WV3N4 (Cmm2) by PET-OMat-S (machine-learned potential) (remark: without LO-TO splitting) → maximum zone-center phonon frequency (no LO-TO splitting) 664 cm-1
GaPSe₄ (P4̄2c), at 0.5 GPa by rVV10 → atomic volume 27.7 Å^3/atom
CsRb₂TcO₄ (I4̄) by HSE06 → atomic volume 23.1 Å^3/atom
Pd9AlIn2 (Immm) by vdW-DF-cx → average DOS within approximately ±0.4 eV of the Fermi level 0.542 states/eV per atom
Nb₆RuAu (Pm3̄) by mBEEF → atomic volume 17.0 Å^3/atom
Pt₂CuAl₃ (P3̄m1) by PBEsol → enthalpy of formation -0.77 eV atom⁻¹
CaSnCl₄ (C2/m) by LDA → VRH shear modulus G 10.98 GPa, Hill Young's modulus EH 28.50 GPa, Poisson's ratio (Voigt–Reuss–Hill average) 0.298
Zn2Pt5Cu (I4/mmm) by HSE06 (remark: doubtful) → average DOS within approximately ±0.2 eV of the Fermi level 0.436 states/eV per atom